{"compound": "Sr4Bi3 (310) surface", "space_group": "I-43d, no. 220", "method": "r2SCAN+rVV10", "γ_surf [J/m^2]": 0.64}
{"compound": "Ag2Pd2O7", "space_group": "Fd-3m", "method": "PBEsol", "K0 [GPa]": 182}
{"compound": "CsIrAs2Se6", "space_group": "C2/m", "system": "against: InP", "method": "G0W0@r2SCAN", "one-shot GW band gap [eV]": 1.11}
{"compound": "RbSc7Ta2B16O2", "space_group": "R-3m, no. 166", "method": "r2SCAN+rVV10", "decomposition energy ΔEd (compound minus competing phases) [meV/atom]": 55, "density of states at the Fermi energy [per eV per atom]": 0.15}